Relaxed structures from a DFT study of a Ga vacancy near the interface of pseudomorphic Al0.25Ga0.75N on GaN(0001)

They can include metastable forms and reference structures, such as a clean host or a free molecule. Learned potentials proposed many of the starting structures, and made any amorphous part.

A periodic cell (Al20Ga139N160, charge +3), relaxed in r2SCAN:
319
Lattice="12.7344 0 0 0 11.0283 0 0 0 25.7721" pbc="T T T"
N 3.187 1.82 0.673
N 6.364 1.836 0.707
N 9.551 1.836 0.669
N 12.731 1.823 0.725
N 4.786 4.586 0.713
N 7.963 4.593 0.708
N 11.14 4.601 0.71
N 6.351 7.346 0.664
N 12.717 7.34 0.659
N 3.176 7.35 0.716
N 9.524 7.364 0.725
N 1.583 10.1 0.716
N 4.765 10.096 0.712
N 7.949 10.112 0.712
N 11.135 10.101 0.705
N 1.603 4.576 0.844
Ga 4.778 0.918 1.349
Ga 7.954 0.922 1.347
Ga 0.007 3.687 1.328
Ga 3.187 3.66 1.325
Ga 1.569 6.406 1.32
Ga 1.627 0.914 1.377
Ga 11.103 0.908 1.373
Ga 6.373 3.668 1.356
Ga 9.542 3.663 1.353
Ga 4.795 6.402 1.372
Ga 7.939 6.429 1.358
Ga 11.117 6.442 1.37
Ga 3.177 9.207 1.387
Ga 6.364 9.178 1.351
Ga 9.53 9.195 1.37
Ga 12.724 9.179 1.356
N 1.592 0.912 3.306
N 4.774 0.911 3.297
N 7.959 0.918 3.295
N 11.137 0.913 3.303
N 3.192 3.662 3.302
N 6.369 3.671 3.301
N 9.549 3.67 3.295
N 12.724 3.666 3.292
N 1.585 6.437 3.285
N 4.772 6.428 3.303
N 7.949 6.429 3.301
N 11.135 6.432 3.302
N 3.179 9.185 3.312
N 6.364 9.182 3.297
N 9.546 9.19 3.308
N 12.728 9.183 3.295
Ga 3.19 1.831 3.949
Ga 6.366 1.834 3.942
Ga 9.544 1.836 3.949
Ga 12.731 1.833 3.942
Ga 1.593 4.587 3.918
Ga 4.777 4.584 3.944
Ga 7.957 4.591 3.944
Ga 11.136 4.59 3.94
Ga 3.178 7.344 3.944
Ga 12.729 7.348 3.945
Ga 9.539 7.351 3.947
Ga 4.779 10.105 3.947
Ga 7.952 10.11 3.944
Ga 11.137 10.102 3.95
Ga 6.364 7.35 3.952
Ga 1.584 10.101 3.952
N -0.001 1.834 5.889
N 3.184 1.833 5.894
N 6.367 1.833 5.89
N 9.55 1.834 5.893
N 1.591 4.59 5.876
N 4.776 4.59 5.892
N 7.96 4.59 5.891
N 11.143 4.59 5.887
N 0 7.347 5.889
N 3.181 7.346 5.889
N 6.366 7.348 5.895
N 9.549 7.348 5.892
N 1.589 10.104 5.893
N 4.775 10.104 5.892
N 7.957 10.105 5.891
N 11.143 10.104 5.893
Ga 1.591 0.914 6.533
Ga 4.778 0.914 6.534
Ga 7.958 0.914 6.534
Ga 11.142 0.914 6.534
Ga 0.002 3.673 6.53
Ga 3.182 3.673 6.529
Ga 6.369 3.67 6.534
Ga 9.551 3.671 6.533
Ga 1.591 6.425 6.53
Ga 4.775 6.428 6.533
Ga 7.959 6.428 6.534
Ga 11.141 6.428 6.531
Ga -0.001 9.185 6.536
Ga 3.184 9.185 6.534
Ga 6.367 9.186 6.535
Ga 9.549 9.186 6.535
N 1.591 0.915 8.481
N 4.775 0.915 8.482
N 7.959 0.915 8.481
N 11.144 0.915 8.481
N 0.001 3.673 8.48
N 3.182 3.673 8.478
N 6.367 3.672 8.484
N 9.552 3.673 8.48
N 1.591 6.428 8.479
N 4.774 6.429 8.481
N 7.959 6.429 8.481
N 11.143 6.429 8.479
N -0.001 9.185 8.482
N 3.183 9.186 8.483
N 6.367 9.187 8.482
N 9.55 9.187 8.484
Ga 3.183 1.835 9.12
Ga 6.367 1.833 9.123
Ga 9.55 1.835 9.121
Ga 12.733 1.834 9.123
Ga 1.592 4.592 9.123
Ga 4.773 4.592 9.122
Ga 7.96 4.593 9.123
Ga 11.141 4.592 9.123
Ga 3.181 7.347 9.123
Ga 6.366 7.349 9.12
Ga 9.549 7.348 9.123
Ga 12.733 7.348 9.121
Ga 1.589 10.106 9.123
Ga 4.775 10.106 9.123
Ga 7.957 10.107 9.125
Ga 11.142 10.107 9.124
N 0.002 1.833 11.073
N 3.186 1.835 11.068
N 6.37 1.831 11.073
N 9.554 1.835 11.068
N 1.597 4.593 11.074
N 4.776 4.593 11.072
N 7.965 4.593 11.073
N 11.144 4.594 11.073
N 0.002 7.349 11.069
N 3.185 7.346 11.073
N 6.37 7.349 11.067
N 9.554 7.347 11.073
N 1.591 10.107 11.072
N 4.78 10.107 11.073
N 7.959 10.108 11.075
N 11.147 10.108 11.074
Ga 1.597 0.916 11.714
Ga 4.779 0.916 11.713
Ga 7.965 0.917 11.716
Ga 11.145 0.917 11.716
Ga 0.004 3.673 11.704
Ga 3.188 3.671 11.714
Ga 6.372 3.672 11.701
Ga 9.555 3.67 11.715
Ga 1.594 6.431 11.715
Ga 4.781 6.431 11.712
Ga 7.961 6.431 11.714
Ga 11.147 6.431 11.715
Ga 0.003 9.186 11.715
Ga 3.187 9.187 11.703
Ga 6.371 9.185 11.715
Ga 9.555 9.188 11.705
N 0.003 3.673 13.65
N 6.373 3.673 13.644
N 3.186 9.189 13.648
N 9.554 9.19 13.649
N 1.625 0.933 13.67
N 4.75 0.933 13.668
N 7.995 0.936 13.672
N 11.115 0.935 13.672
N 3.188 3.637 13.671
N 9.555 3.638 13.671
N 1.564 6.449 13.673
N 7.931 6.449 13.67
N 11.175 6.449 13.671
N 4.81 6.451 13.667
N 0.003 9.154 13.672
N 6.371 9.153 13.671
Ga 0.003 1.834 14.284
Al 3.188 1.831 14.267
Ga 6.371 1.836 14.283
Al 9.555 1.836 14.275
Ga 1.595 4.593 14.283
Ga 4.783 4.595 14.276
Ga 7.963 4.593 14.283
Ga 11.145 4.594 14.283
Al 0.001 7.352 14.27
Ga 3.188 7.352 14.281
Al 6.37 7.351 14.271
Ga 9.552 7.352 14.284
Ga 1.595 10.107 14.287
Ga 4.778 10.107 14.285
Ga 7.961 10.109 14.285
Ga 11.145 10.109 14.287
N 3.189 1.825 16.16
N 9.558 1.837 16.173
N 0.005 1.87 16.245
N 6.372 1.872 16.241
N 1.568 4.575 16.245
N 4.82 4.579 16.232
N 7.936 4.576 16.241
N 11.176 4.579 16.243
N 0 7.355 16.167
N 3.189 7.389 16.241
N 6.37 7.352 16.167
N 9.551 7.39 16.243
N 1.625 10.09 16.249
N 4.748 10.088 16.243
N 7.992 10.093 16.243
N 11.116 10.094 16.248
Ga 1.602 0.921 16.839
Ga 4.778 0.917 16.837
Ga 7.969 0.923 16.841
Ga 11.142 0.923 16.845
Al 0 3.672 16.825
Ga 3.205 3.658 16.808
Al 6.376 3.674 16.832
Ga 9.554 3.669 16.838
Ga 1.589 6.443 16.821
Ga 4.786 6.435 16.832
Ga 7.954 6.435 16.835
Ga 11.147 6.439 16.831
Ga 0.001 9.185 16.84
Al 3.188 9.19 16.837
Ga 6.371 9.182 16.838
Al 9.552 9.194 16.835
N 0 3.675 18.729
N 6.38 3.674 18.729
N 3.185 9.189 18.742
N 9.551 9.2 18.732
N 1.625 0.938 18.812
N 4.753 0.93 18.8
N 8 0.943 18.804
N 11.121 0.942 18.82
N 3.22 3.617 18.759
N 9.559 3.64 18.807
N 1.559 6.458 18.79
N 4.807 6.451 18.801
N 7.923 6.45 18.798
N 11.168 6.459 18.799
N 0 9.152 18.81
N 6.37 9.152 18.801
Ga 1.633 4.575 19.289
Ga 0.008 1.848 19.395
Al 3.198 1.831 19.388
Ga 6.373 1.844 19.397
Al 9.555 1.841 19.401
Ga 4.795 4.586 19.384
Ga 7.958 4.593 19.396
Ga 11.146 4.604 19.375
Ga 3.187 7.356 19.378
Al 6.367 7.354 19.392
Ga 9.537 7.369 19.382
Al 12.726 7.351 19.381
Ga 1.597 10.104 19.396
Ga 4.777 10.105 19.398
Ga 7.962 10.113 19.395
Ga 11.137 10.106 19.399
N 1.647 4.54 21.22
N 3.193 1.821 21.284
N 9.563 1.843 21.302
N 4.83 4.576 21.348
N 12.722 7.335 21.299
N 6.357 7.356 21.289
N 9.52 7.415 21.344
N 0.017 1.919 21.419
N 6.369 1.877 21.363
N 7.943 4.576 21.366
N 11.191 4.601 21.372
N 3.165 7.368 21.389
N 1.619 10.085 21.373
N 4.736 10.078 21.367
N 7.981 10.104 21.36
N 11.117 10.095 21.376
Al 0.082 3.756 21.795
Ga 1.586 6.353 21.798
Ga 1.616 0.921 21.946
Ga 11.145 0.933 21.946
Ga 4.789 6.421 21.937
Ga 7.94 6.438 21.949
Ga 11.086 6.472 21.947
Al 3.179 9.181 21.945
Ga 4.776 0.917 21.957
Ga 7.964 0.932 21.961
Ga 3.215 3.655 21.965
Al 6.378 3.675 21.962
Ga 9.565 3.672 21.955
Ga 0.001 9.172 21.952
Ga 6.367 9.185 21.957
Al 9.533 9.21 21.953
N 0.171 4.699 23.593
N 0.758 5.804 23.644
N 1.642 0.898 23.923
N 4.748 0.923 23.921
N 11.117 0.932 23.922
N 8.002 0.963 23.924
N 3.316 3.548 23.868
N 9.601 3.643 23.922
N 6.391 3.68 23.861
N 4.826 6.431 23.91
N 7.888 6.444 23.911
N 10.982 6.547 23.918
N 0.005 9.089 23.926
N 6.364 9.145 23.927
N 3.181 9.169 23.856
N 9.51 9.227 23.853
Ga 6.368 1.854 24.526
Ga 4.763 4.561 24.54
Ga 7.956 4.595 24.533
Al 6.389 7.349 24.541
Ga 4.807 10.137 24.541
Ga 7.941 10.144 24.535
Ga 11.103 10.057 24.534
Al 3.194 1.839 24.553
Al 9.553 1.851 24.552
Ga 11.048 4.737 24.573
Al 12.523 7.334 24.58
Ga 9.427 7.419 24.551
Ga 1.599 10.035 24.552
Ga 0.021 1.482 24.659
Ga 3.495 7.498 24.651

A periodic cell (Al20Ga139N160, charge +3), relaxed in r2SCAN:
319
Lattice="12.7344 0 0 0 11.0283 0 0 0 25.7721" pbc="T T T"
N 3.16 1.849 0.645
N 0.002 7.325 0.646
N 0.017 1.845 0.687
N 6.361 1.843 0.696
N 9.554 1.84 0.653
N 4.759 4.605 0.685
N 7.956 4.605 0.681
N 11.16 4.604 0.685
N 3.182 7.334 0.687
N 6.358 7.35 0.654
N 9.557 7.351 0.698
N 1.591 10.108 0.703
N 4.771 10.104 0.681
N 7.96 10.109 0.695
N 11.141 10.1 0.681
Ga 4.8 0.889 1.327
Ga 7.962 0.915 1.33
Ga 11.105 0.888 1.325
Ga 6.405 3.671 1.336
Ga 9.509 3.663 1.325
Ga 7.953 6.447 1.331
Ga 3.199 9.223 1.343
Ga 6.375 9.183 1.328
Ga 9.54 9.187 1.34
Ga 12.717 9.217 1.333
Ga 1.594 0.908 1.357
Ga 4.796 6.445 1.354
Ga 11.129 6.443 1.355
Ga 3.456 3.51 1.45
Ga 12.46 3.517 1.461
Ga 1.585 6.747 1.454
N 1.592 0.912 3.29
N 4.765 0.922 3.272
N 7.959 0.924 3.277
N 11.146 0.921 3.271
N 0 3.674 3.304
N 3.18 3.672 3.295
N 6.361 3.679 3.277
N 9.555 3.677 3.27
N 1.589 6.429 3.298
N 4.778 6.434 3.288
N 7.956 6.434 3.278
N 11.141 6.433 3.289
N -0.001 9.177 3.276
N 3.182 9.18 3.283
N 6.365 9.191 3.276
N 9.55 9.193 3.284
Ga 6.369 1.836 3.936
Ga 9.547 1.836 3.939
Ga 7.959 4.6 3.938
Ga 6.378 7.361 3.944
Ga 9.538 7.36 3.941
Ga 1.59 10.094 3.946
Ga 4.782 10.107 3.94
Ga 7.957 10.114 3.934
Ga 11.135 10.106 3.94
Ga 0 1.801 3.969
Ga 3.18 1.802 3.972
Ga 1.591 4.592 3.952
Ga 4.802 4.614 3.968
Ga 11.112 4.613 3.968
Ga 3.215 7.361 3.97
Ga 12.701 7.361 3.974
N -0.001 1.836 5.89
N 3.182 1.837 5.892
N 6.364 1.838 5.875
N 9.551 1.838 5.877
N 1.591 4.594 5.873
N 4.774 4.594 5.889
N 7.958 4.593 5.877
N 11.142 4.594 5.89
N -0.001 7.35 5.894
N 3.182 7.35 5.892
N 6.366 7.352 5.882
N 9.55 7.351 5.88
N 1.59 10.106 5.882
N 4.773 10.109 5.878
N 7.958 10.109 5.876
N 11.143 10.109 5.878
Ga 1.59 0.913 6.549
Ga 4.781 0.916 6.542
Ga 7.957 0.917 6.532
Ga 11.135 0.915 6.542
Ga 3.184 3.675 6.546
Ga 6.371 3.671 6.541
Ga 9.544 3.671 6.541
Ga 12.732 3.674 6.547
Ga 1.591 6.432 6.547
Ga 4.781 6.435 6.548
Ga 7.958 6.432 6.537
Ga 11.134 6.435 6.549
Ga 3.184 9.194 6.545
Ga 6.368 9.191 6.536
Ga 9.547 9.191 6.536
Ga 12.731 9.194 6.545
N 1.59 0.917 8.483
N 4.775 0.918 8.479
N 7.957 0.918 8.474
N 11.141 0.918 8.479
N 0 3.675 8.482
N 3.181 3.676 8.48
N 6.366 3.675 8.481
N 9.549 3.675 8.479
N 1.591 6.43 8.481
N 4.774 6.432 8.483
N 7.958 6.432 8.477
N 11.14 6.432 8.483
N 3.182 9.189 8.483
N 6.366 9.19 8.476
N 9.549 9.19 8.479
N 12.733 9.19 8.481
Ga 3.184 1.836 9.13
Ga 6.368 1.835 9.13
Ga 9.548 1.836 9.127
Ga 12.732 1.835 9.132
Ga 1.592 4.594 9.136
Ga 4.775 4.594 9.132
Ga 7.959 4.596 9.13
Ga 11.138 4.594 9.132
Ga 3.183 7.35 9.133
Ga 6.369 7.353 9.128
Ga 9.547 7.352 9.13
Ga 12.732 7.351 9.13
Ga 1.589 10.107 9.134
Ga 4.777 10.108 9.131
Ga 7.957 10.11 9.128
Ga 11.14 10.108 9.131
N 3.183 1.837 11.072
N 6.367 1.834 11.075
N 9.549 1.837 11.07
N 12.733 1.834 11.077
N 1.593 4.595 11.079
N 4.773 4.595 11.077
N 7.96 4.596 11.076
N 11.139 4.595 11.077
N 3.183 7.349 11.077
N 9.549 7.349 11.076
N -0.001 7.351 11.072
N 6.367 7.352 11.071
N 1.588 10.109 11.077
N 4.777 10.109 11.076
N 7.956 10.11 11.075
N 11.143 10.109 11.076
Ga 1.592 0.918 11.72
Ga 4.774 0.918 11.72
Ga 7.959 0.918 11.721
Ga 11.138 0.918 11.72
Ga 3.184 3.673 11.721
Ga 6.367 3.674 11.709
Ga 9.548 3.672 11.72
Ga 12.732 3.675 11.71
Ga 1.589 6.434 11.721
Ga 4.777 6.434 11.719
Ga 7.956 6.433 11.721
Ga 11.141 6.433 11.719
Ga 3.183 9.19 11.71
Ga 6.367 9.188 11.721
Ga 9.549 9.189 11.71
Ga 12.732 9.188 11.721
N 1.621 0.935 13.675
N 4.745 0.935 13.676
N 7.989 0.936 13.678
N 11.109 0.935 13.677
N 3.183 3.639 13.677
N 9.548 3.639 13.676
N 6.367 3.674 13.653
N 12.732 3.674 13.654
N 7.927 6.449 13.678
N 1.56 6.451 13.677
N 4.807 6.451 13.675
N 11.171 6.45 13.675
N 3.183 9.191 13.653
N 6.366 9.154 13.678
N 9.549 9.189 13.655
N 12.732 9.155 13.677
Al 3.183 1.834 14.275
Ga 6.366 1.837 14.292
Al 9.549 1.837 14.28
Ga 12.733 1.834 14.287
Ga 1.59 4.593 14.286
Ga 4.777 4.595 14.287
Ga 7.958 4.594 14.292
Ga 11.139 4.595 14.287
Ga 3.185 7.353 14.287
Al 6.367 7.352 14.28
Ga 9.549 7.352 14.292
Al 12.731 7.352 14.275
Ga 1.591 10.107 14.291
Ga 4.775 10.108 14.291
Ga 7.958 10.108 14.292
Ga 11.14 10.108 14.291
N 3.183 1.831 16.172
N 9.55 1.838 16.179
N 12.733 1.868 16.246
N 1.56 4.576 16.248
N 4.809 4.578 16.247
N 11.168 4.578 16.247
N 3.186 7.389 16.246
N 6.367 7.352 16.178
N 12.729 7.354 16.171
N 6.365 1.873 16.253
N 7.928 4.576 16.253
N 9.549 7.387 16.253
N 1.621 10.089 16.253
N 4.744 10.091 16.252
N 7.989 10.091 16.253
N 11.11 10.091 16.252
Ga 1.596 0.921 16.842
Ga 4.769 0.92 16.846
Ga 7.963 0.922 16.846
Ga 11.135 0.92 16.845
Ga 3.189 3.664 16.825
Al 6.367 3.675 16.843
Ga 9.549 3.669 16.846
Al 12.727 3.671 16.825
Ga 1.585 6.443 16.824
Ga 4.781 6.436 16.841
Ga 7.952 6.435 16.846
Ga 11.146 6.435 16.843
Al 3.184 9.19 16.841
Ga 6.366 9.184 16.846
Al 9.549 9.19 16.843
Ga 12.731 9.182 16.844
N 6.366 3.676 18.746
N 12.723 3.669 18.722
N 3.183 9.188 18.744
N 9.551 9.191 18.744
N 1.623 0.938 18.815
N 4.739 0.936 18.816
N 7.991 0.939 18.813
N 11.111 0.937 18.816
N 3.191 3.631 18.789
N 9.55 3.639 18.818
N 11.175 6.449 18.815
N 1.557 6.46 18.788
N 4.806 6.45 18.813
N 7.925 6.45 18.814
N 12.732 9.149 18.814
N 6.364 9.153 18.814
Ga 1.587 4.591 19.315
Ga -0.001 1.846 19.393
Al 3.182 1.84 19.395
Ga 6.366 1.842 19.399
Al 9.55 1.836 19.401
Ga 4.777 4.589 19.39
Ga 7.952 4.591 19.404
Ga 11.149 4.589 19.394
Al 0.002 7.348 19.394
Ga 3.179 7.355 19.388
Al 6.366 7.353 19.398
Ga 9.549 7.359 19.396
Ga 1.595 10.103 19.394
Ga 4.767 10.105 19.403
Ga 7.963 10.107 19.399
Ga 11.138 10.105 19.402
N 9.554 1.837 21.303
N 3.173 1.855 21.309
N 1.562 4.576 21.257
N 0.013 7.334 21.308
N 6.364 7.355 21.299
N 0.007 1.895 21.385
N 6.361 1.875 21.373
N 4.788 4.572 21.379
N 7.924 4.572 21.384
N 11.195 4.569 21.386
N 3.169 7.372 21.377
N 9.553 7.391 21.369
N 1.623 10.087 21.37
N 4.729 10.091 21.383
N 7.991 10.092 21.37
N 11.121 10.091 21.381
Ga 1.595 0.914 21.942
Ga 11.145 0.93 21.949
Al 0.058 3.708 21.902
Ga 3.132 3.701 21.902
Ga 9.559 3.667 21.949
Ga 1.589 6.372 21.902
Ga 4.783 6.438 21.939
Ga 11.143 6.436 21.942
Ga 4.759 0.931 21.951
Ga 7.963 0.924 21.953
Al 6.352 3.674 21.957
Ga 7.952 6.441 21.951
Ga 0.007 9.167 21.95
Al 3.172 9.174 21.956
Ga 6.365 9.19 21.952
Al 9.552 9.195 21.956
N 1.619 0.914 23.921
N 4.68 0.991 23.928
N 7.993 0.959 23.924
N 11.16 0.978 23.928
N 9.606 3.647 23.927
N 6.305 3.687 23.868
N 0.304 3.846 23.858
N 2.87 3.808 23.921
N 1.555 6.087 23.922
N 11.169 6.448 23.918
N 4.809 6.454 23.917
N 7.921 6.464 23.921
N 0.033 9.066 23.927
N 3.151 9.118 23.867
N 6.354 9.169 23.922
N 9.561 9.205 23.86
N 1.571 4.577 24.406
Ga 6.351 1.845 24.509
Al 9.566 1.843 24.52
Ga 0.063 1.884 24.5
Al 3.101 1.881 24.514
Ga 4.705 4.627 24.498
Ga 7.953 4.605 24.494
Ga 11.21 4.621 24.499
Al 0.005 7.252 24.515
Ga 3.173 7.265 24.5
Al 6.366 7.366 24.522
Ga 9.546 7.367 24.511
Ga 1.59 10.077 24.514
Ga 4.744 10.108 24.493
Ga 7.962 10.12 24.51
Ga 11.168 10.096 24.494

A periodic cell (Al20Ga139N160, charge +4, net moment 1 μB), relaxed in r2SCAN:
319
Lattice="12.7344 0 0 0 11.0283 0 0 0 25.7721" pbc="T T T"
N 3.18 1.822 0.668
N 6.361 1.839 0.703
N 9.547 1.838 0.666
N 12.728 1.827 0.72
N 4.781 4.591 0.706
N 7.957 4.596 0.702
N 11.133 4.604 0.708
N 6.347 7.348 0.659
N 12.712 7.344 0.658
N 3.172 7.352 0.709
N 9.522 7.365 0.721
N 1.58 10.104 0.713
N 4.763 10.101 0.705
N 7.946 10.113 0.708
N 11.131 10.103 0.701
N 1.591 4.586 0.938
Ga 7.953 0.921 1.348
Ga 1.617 0.912 1.383
Ga 4.783 0.915 1.354
Ga 11.094 0.905 1.373
Ga 3.227 3.639 1.35
Ga 6.378 3.667 1.359
Ga 9.531 3.664 1.353
Ga 12.687 3.665 1.361
Ga 4.795 6.412 1.377
Ga 7.937 6.432 1.357
Ga 11.109 6.446 1.374
Ga 1.561 6.467 1.351
Ga 3.177 9.217 1.387
Ga 6.364 9.181 1.351
Ga 9.526 9.195 1.37
Ga 12.716 9.188 1.358
N 1.587 0.914 3.306
N 4.769 0.915 3.294
N 7.955 0.92 3.293
N 11.134 0.915 3.301
N 3.183 3.666 3.297
N 6.362 3.674 3.298
N 9.544 3.673 3.293
N 12.72 3.668 3.298
N 1.581 6.44 3.291
N 4.768 6.431 3.302
N 7.945 6.431 3.299
N 11.132 6.434 3.303
N 3.176 9.187 3.308
N 6.36 9.185 3.294
N 9.542 9.192 3.306
N 12.725 9.185 3.294
Ga 6.364 1.836 3.944
Ga 1.587 4.591 3.937
Ga 7.953 4.594 3.947
Ga 9.534 7.354 3.949
Ga 4.776 10.108 3.95
Ga 7.949 10.112 3.945
Ga 3.184 1.829 3.956
Ga 9.539 1.838 3.951
Ga 12.726 1.83 3.953
Ga 4.776 4.59 3.95
Ga 11.127 4.594 3.95
Ga 3.179 7.35 3.953
Ga 6.363 7.354 3.953
Ga 12.72 7.353 3.954
Ga 1.58 10.102 3.956
Ga 11.132 10.104 3.953
N 3.18 1.835 5.894
N 6.364 1.835 5.889
N 9.548 1.836 5.892
N 12.731 1.836 5.891
N 1.588 4.593 5.881
N 4.772 4.592 5.891
N 7.956 4.592 5.891
N 11.139 4.593 5.891
N 3.179 7.348 5.891
N 6.362 7.35 5.894
N 12.73 7.349 5.893
N 9.546 7.35 5.892
N 1.587 10.106 5.894
N 4.771 10.106 5.892
N 7.954 10.108 5.89
N 11.14 10.107 5.893
Ga 1.589 0.916 6.537
Ga 4.775 0.916 6.536
Ga 7.955 0.916 6.534
Ga 11.139 0.916 6.537
Ga 3.18 3.674 6.534
Ga 6.366 3.672 6.535
Ga 9.547 3.674 6.536
Ga 12.732 3.675 6.535
Ga 1.588 6.428 6.536
Ga 4.772 6.43 6.537
Ga 7.955 6.43 6.536
Ga 11.137 6.431 6.536
Ga 3.181 9.188 6.537
Ga 6.365 9.188 6.536
Ga 9.546 9.188 6.536
Ga 12.73 9.188 6.54
N 1.588 0.917 8.482
N 4.773 0.917 8.482
N 7.956 0.917 8.481
N 11.14 0.917 8.482
N 3.179 3.674 8.48
N 6.364 3.674 8.484
N 9.549 3.674 8.482
N 12.732 3.674 8.483
N 1.588 6.43 8.481
N 4.771 6.431 8.482
N 7.956 6.431 8.482
N 11.139 6.431 8.482
N 3.18 9.188 8.485
N 6.364 9.189 8.482
N 9.548 9.189 8.485
N 12.731 9.188 8.484
Ga 3.179 1.836 9.123
Ga 6.363 1.835 9.125
Ga 9.546 1.836 9.123
Ga 12.729 1.835 9.126
Ga 1.588 4.594 9.127
Ga 4.769 4.593 9.125
Ga 7.956 4.594 9.125
Ga 11.137 4.594 9.126
Ga 3.178 7.348 9.126
Ga 9.545 7.35 9.126
Ga 12.729 7.35 9.125
Ga 6.362 7.351 9.123
Ga 1.586 10.107 9.127
Ga 4.772 10.108 9.126
Ga 7.953 10.108 9.126
Ga 11.138 10.108 9.127
N 0.001 1.833 11.075
N 3.185 1.835 11.069
N 6.369 1.832 11.073
N 9.553 1.836 11.069
N 1.595 4.594 11.075
N 4.774 4.594 11.073
N 7.964 4.594 11.073
N 11.142 4.594 11.075
N 0.001 7.35 11.07
N 3.184 7.347 11.074
N 6.369 7.35 11.068
N 9.552 7.348 11.074
N 1.59 10.108 11.074
N 4.778 10.107 11.073
N 7.958 10.109 11.074
N 11.146 10.109 11.075
Ga 1.597 0.917 11.718
Ga 4.779 0.916 11.716
Ga 7.966 0.918 11.719
Ga 11.145 0.917 11.719
Ga 0.004 3.673 11.708
Ga 3.188 3.671 11.718
Ga 6.373 3.673 11.704
Ga 9.555 3.671 11.718
Ga 1.594 6.431 11.719
Ga 4.781 6.432 11.716
Ga 7.962 6.431 11.717
Ga 11.147 6.432 11.719
Ga 0.003 9.186 11.719
Ga 3.187 9.188 11.707
Ga 6.371 9.186 11.718
Ga 9.555 9.188 11.708
N 6.374 3.673 13.645
N 3.186 9.189 13.649
N 9.555 9.189 13.65
N 1.625 0.933 13.671
N 4.75 0.933 13.669
N 7.995 0.935 13.672
N 11.115 0.934 13.673
N 3.188 3.637 13.673
N 9.556 3.638 13.672
N 0.004 3.673 13.651
N 1.564 6.449 13.674
N 7.932 6.449 13.671
N 11.175 6.449 13.672
N 4.81 6.45 13.669
N 0.002 9.154 13.674
N 6.371 9.153 13.671
Ga 0.002 1.834 14.286
Al 3.187 1.831 14.269
Ga 6.371 1.835 14.284
Al 9.555 1.836 14.277
Ga 1.595 4.592 14.285
Ga 4.783 4.594 14.278
Ga 7.963 4.593 14.284
Ga 11.144 4.594 14.285
Al 0 7.352 14.273
Ga 3.187 7.352 14.283
Al 6.371 7.351 14.272
Ga 9.551 7.352 14.286
Ga 1.594 10.106 14.289
Ga 4.778 10.106 14.286
Ga 7.961 10.108 14.287
Ga 11.144 10.109 14.289
N 3.19 1.824 16.163
N 9.56 1.836 16.174
N 0.006 1.869 16.246
N 6.375 1.87 16.24
N 1.57 4.574 16.248
N 4.822 4.578 16.234
N 7.939 4.575 16.241
N 11.178 4.578 16.244
N 0.001 7.353 16.169
N 3.19 7.388 16.242
N 6.372 7.351 16.167
N 9.553 7.389 16.244
N 1.626 10.088 16.249
N 4.749 10.086 16.243
N 7.994 10.092 16.243
N 11.117 10.092 16.249
Ga 1.602 0.919 16.836
Ga 4.781 0.915 16.832
Ga 7.972 0.921 16.838
Ga 11.143 0.921 16.844
Al 0.002 3.671 16.824
Ga 3.207 3.657 16.807
Al 6.381 3.672 16.828
Ga 9.557 3.667 16.837
Ga 1.59 6.442 16.82
Ga 4.788 6.435 16.829
Ga 7.957 6.434 16.834
Ga 11.148 6.438 16.831
Ga 0.002 9.183 16.839
Al 3.19 9.189 16.835
Ga 6.374 9.181 16.836
Al 9.554 9.193 16.834
N 0.003 3.672 18.731
N 6.387 3.671 18.725
N 3.187 9.186 18.741
N 9.554 9.198 18.732
N 1.627 0.934 18.811
N 4.758 0.926 18.797
N 8.004 0.941 18.802
N 11.123 0.939 18.82
N 3.223 3.615 18.764
N 9.564 3.638 18.808
N 7.926 6.449 18.797
N 1.562 6.456 18.793
N 4.811 6.452 18.8
N 11.171 6.456 18.802
N 0.002 9.148 18.811
N 6.374 9.15 18.8
Ga 1.633 4.574 19.279
Ga 0.009 1.844 19.389
Al 3.202 1.822 19.373
Ga 6.379 1.841 19.388
Al 9.558 1.838 19.397
Ga 4.806 4.587 19.366
Ga 7.965 4.592 19.391
Ga 11.149 4.602 19.372
Al 12.729 7.348 19.379
Ga 3.19 7.354 19.372
Al 6.373 7.353 19.386
Ga 9.54 7.367 19.378
Ga 1.599 10.1 19.391
Ga 4.782 10.101 19.39
Ga 7.965 10.111 19.39
Ga 11.139 10.103 19.395
N 1.649 4.539 21.223
N 3.198 1.812 21.274
N 9.566 1.841 21.3
N 4.84 4.576 21.339
N 12.727 7.33 21.303
N 6.362 7.354 21.286
N 9.524 7.412 21.343
N 0.02 1.915 21.419
N 6.374 1.874 21.358
N 7.95 4.575 21.363
N 11.198 4.598 21.376
N 3.169 7.367 21.389
N 1.621 10.083 21.372
N 4.74 10.075 21.363
N 7.985 10.102 21.358
N 11.12 10.092 21.374
Al 0.082 3.749 21.792
Ga 1.59 6.355 21.795
Ga 1.615 0.917 21.935
Ga 4.786 0.91 21.94
Ga 11.145 0.928 21.939
Ga 3.228 3.65 21.878
Al 6.39 3.671 21.947
Ga 4.794 6.424 21.923
Ga 7.945 6.437 21.943
Ga 11.089 6.469 21.944
Ga 0.002 9.171 21.948
Al 3.182 9.181 21.938
Ga 6.372 9.183 21.948
Al 9.536 9.207 21.948
Ga 7.969 0.928 21.954
Ga 9.569 3.669 21.95
N 0.185 4.683 23.609
N 0.776 5.792 23.662
N 3.395 3.504 23.82
N 9.51 9.223 23.849
N 1.636 0.902 23.92
N 4.75 0.933 23.911
N 11.112 0.927 23.918
N 8.002 0.962 23.92
N 9.599 3.641 23.92
N 6.388 3.676 23.851
N 4.824 6.436 23.905
N 7.888 6.443 23.908
N 10.988 6.541 23.917
N 0.005 9.087 23.924
N 6.364 9.149 23.921
N 3.183 9.178 23.852
Ga 6.378 1.85 24.526
Al 9.552 1.849 24.548
Ga 4.822 4.593 24.547
Ga 7.963 4.596 24.527
Al 6.395 7.357 24.537
Ga 9.43 7.416 24.547
Ga 1.593 10.029 24.549
Ga 4.813 10.137 24.534
Ga 7.944 10.143 24.532
Ga 11.1 10.053 24.53
Al 3.195 1.777 24.563
Ga 11.046 4.733 24.569
Al 12.524 7.333 24.578
Ga 3.496 7.511 24.645
Ga 0.009 1.476 24.654
